Q: What does r2SCAN meta-GGA give for AgAu8Zn6 (space group R-3)?
A: The EFG Vzz (Ag) is 0.73 ×10²¹ V/m².